We ran DFT (r2SCAN) on (Mg, Zr)-codoped w-AlN with Mg on 8.33% and Zr on 8.33% of cation sites ((0001) film at -2% biaxial strain, one quasi-random Al40Mg4Zr4N48 cell) (remark: not checked against measurements) and found that its piezoelectrically stiffened longitudinal sound velocity along the c axis is 10.28 km/s.
When Pt on Ga's site in zinc-blende GaAs in F-43m (net spin 1 μB at charge 0 and 0 μB at charge -1) is calculated with DFT (r2SCAN) (remark: the spin is unsure; a lower electronic state was found; such values missed their lab check), the lattice relaxation energy in charge state 0, starting from the relaxed structure of charge state -1 is 0.16 eV, the SHR in charge state 0, from the geometry of charge state -1 is 15, the effective harmonic phonon energy of the q = 0 potential energy curve in the 0/-1 configuration coordinate diagram is 10 meV, the lattice relaxation energy in charge state -1, starting from the relaxed structure of charge state 0 is 0.14 eV, the SHR in charge state -1, from the geometry of charge state 0 is 14 and the effective harmonic phonon energy of the q = -1 potential energy curve in the 0/-1 configuration coordinate diagram is 9 meV.